[r²SCAN] NaSrPd4 (#216): average net Bader charge per Na atom = 0.80 e, average net Bader charge per Sr atom = 1.36 e, average net Bader charge per Pd atom = -0.54 e